DFT results

compound  symmetry  system  theory  result
Zn2GeSiP4  I-4  -  HSE06 hybrid DFT  calculated least direct gap 2.07 eV; calculated band gap with spin-orbit coupling 1.87 eV
La5Ge4  Pnma  (001) surface  r²SCAN+rVV10  surface energy 1.0 J/m²